First-principles data

nitrogen vacancy (V_N) in the vicinity of the SiO2/GaN(1-100) interface, 0.5 Å from interface 1 on the GaN side, at a site with 3 Ga and 1 Si nearest neighbours | TASK (remark: one site in one model; shallow levels aren't counted; the defect moves or rebonds away from this site; includes a wider rearrangement of the stack) | energetically favoured charge state with E_F at the top of the GaN valence band: 3 e | stable charge state at the CBM of GaN: -1 e
interstitial O atom near the interface of Al2SiO5 with GaN(0001), 0.4 Å into the amorphous Al2SiO5 from interface 2, the N face, (000-1), of GaN against Al2SiO5, bonded to 1 H + 1 N at charge 0, bonded to 2 Al at charge -2 | HSE06 hybrid DFT (remark: one site in one model; shallow levels aren't counted; includes a wider rearrangement of the stack; the defect moves or rebonds away from this site) | energetically favoured charge state with E_F at the top of the GaN valence band: 0.00 e | stable charge state at the CBM of GaN: -2 e
missing nitrogen atom with 2 added hydrogen atoms near the GaN(0001)/Al2O3 interface, at a depth of 6.2 Å in GaN, measured from interface 2 between its N face (000-1) and Al2O3 | HISS (remark: one site in one model; shallow levels aren't counted; the passivant doesn't stay bonded at the defect) | energetically favoured charge state with E_F at the top of the GaN valence band: 3 e | stable charge state at the CBM of GaN: -1 e
interstitial H near the interface of Si3N4 with GaN of either polarity, site in GaN, distance to interface 1 = 3.7 Å, GaN(0001) of Ga polarity next to Si3N4, q = +1: bound to 1 N, q = -1: bound to 2 Ga | HSE06 hybrid DFT (remark: one site in one model; shallow levels aren't counted; its depth differs with its charge) | energetically favoured charge state with E_F at the top of the GaN valence band: 1 e | stable charge state at the CBM of GaN: -1 e